r2SCAN-D4//ωB97X-D3(BJ) run on the gas-phase ion-pair formation e⁻ + MoO2Me → Mo(O)Me⁺ + O⁻ + e⁻ (remark: not checked against measurements) finished: thermodynamic threshold energy at 0 K = 12.86 eV
harmonic transition-state theory on rev-vdW-DF2 run on Al(CH3)2ClF* → Al(CH3)ClF* + CH3* on Al-terminated Al3Ta(110) (remark: this method missed its lab check on barriers) finished: log10(k_1/s⁻¹), forward step, T = 200 °C = 2.2, log10(k_1/s⁻¹), forward step, T = 300 °C = 3.8, log10(k_1/s⁻¹), forward step, T = 400 °C = 5.0, common logarithm of the rate constant of the back reaction in s⁻¹ per site, at 300 °C and unit coverages = 1.6
PBEsol + spin-orbit coupling + Landauer transport run on C segregated at the fcc Ir Σ5 (310)[001] symmetric tilt GB, interstitial solute, N/A = 1.07 nm⁻² (remark: the same calculation in r2SCAN missed its lab check on pure metals' clean boundaries; may not be converged) finished: excess specific resistance relative to the clean boundary = -0.019 fΩ m², specific resistance = 0.807 fΩ m², 1 − T̄ (T̄ = mean electron transmission probability) = 61.2 %, area-normalised Landauer conductance, G/A = 0.7582 ×10¹⁵ S/m²
RPBE at r2SCAN's lattice run on β-N4Si3, point defect Si_N, charge state +1, C3 symmetry finished: length of the defect's Si-N bond = 1.942 Å